Calculated properties

Q: What does r2SCAN give for inverse Heusler Fe2CoGe?
A: The density is 8.78 g/cc, the decomposition energy (negative if stable) is 48 meV atom⁻¹, the cohesive energy per atom is 4.57 eV atom⁻¹ and the DOS at E_F is 0.68 per eV per atom.

Q: What does r2SCAN give for the (10-10) surface plane of Ti5Si3N in #193?
A: The electron work function is 4.52 eV.

Task: estimate the PBEsol result for NaZn2GaTe4 in I-42m (temperature: 300).
Answer: κ_L along the c axis at 300 K from the phonon BTE with PBEsol 0.95 W/mK

Task: estimate the HSE06 result for ZrSnO4 in #65 (temperature: 300).
Answer: lattice thermal cond. κ_latt ∥ c (T = 300 K, HSE06, Boltzmann eq.) 40.23 W/mK

Q: What does r2SCAN+rVV10 give for K4RuO4 in #87?
A: The V/N is 17.6 Å³/atom.

Q: What does r2SCAN give for MgPt7 in #225?
A: The bulk modulus K is 241 GPa.

Task: estimate the HSE06 with spin-orbit coupling result for Sb2AsS2 in #12.
Answer: E_g,dir − E_g (HSE06+SOC) 0.13 eV and HSE06 band gap reduction due to spin-orbit coupling 0.05 eV

Task: estimate the r2SCAN result for Bi6NbO12 in #148.
Answer: V/N 15.3 Å³/atom

When ZnS (P63mc) is measured, the band gap is 3.85 eV (4H).
Task: estimate the r2SCAN result for 4H-ZnS.
Answer: calculated E_gap 2.74 eV

Task: estimate the Boltzmann equation in r2SCAN+U, with Ag's mass set to 27 result for Ag2CrO2 in #164 (temperature: 300, mass of: Ag, mass: 27.0).
Answer: mean relative phonon linewidth at 300 K (BTE, r2SCAN+U, one element's mass changed) 2.27 %, relative coherence contribution to the lattice thermal conductivity at 300 K (BTE, r2SCAN+U, mass of one element modified) 1.52 %, relative contribution of four-phonon processes to the scattering of heat-carrying modes at 300 K, from the r²SCAN+U Boltzmann transport equation with the atomic mass of one element modified 17.9 % and mean free path above which phonons carry half of the heat at 300 K (Boltzmann transport equation, r²SCAN+U, altered mass for one element) 29.9 nm

Task: estimate the r2SCAN+rVV10 result for the (102) surface plane of Tl3ScSe3 in #11.
Answer: surface formation energy 0.27 J m-2

Q: What does Boltzmann equation in the hybrid HSE06 give for FeGa2O4 in #74 (remark: without scattering by spins)?
A: The κ_L,max/κ_L,min at 300 K (HSE06, BTE) is 1.07, the smallest principal value of the HSE06 BTE lattice thermal conductivity tensor at 300 K is 20.64 W/mK and the orientation-averaged phonon thermal conductivity at 300 K calculated with the HSE06 hybrid functional is 21.15 W/mK.